1. baddeleyite-type HfO<sub>2</sub>, sulfur–copper defect pair (S<sub>O</sub>–Cu<sub>i</sub>), charge 0, spin 1/2, on the O site with 3 Hf at a mean 2.08 Å, about C1 symmetry, nucleus: Hf with 7 O at 2.08 to 2.25 Å and 1 Cu at 2.84 Å, 2.84 Å from the atom with the most spin: r²SCAN on HSE06 geometries (remark: this charge is never the stable one) Voronoi spin population of the atom 0.076 electrons
2. wurtzite AlN in P6<sub>3</sub>mc, hafnium–vacancy defect pair (Hf<sub>Al</sub>–V<sub>Al</sub>), charge 0, spin 1, about Cs symmetry, nucleus: Al with 4 N at 1.87 to 1.89 Å, 1.87 Å from the atom with the most spin, mean of 2 alike, the lower in isotropic coupling's size of 2 such: r²SCAN on HSE06 geometries Voronoi spin population of the atom -0.002 electrons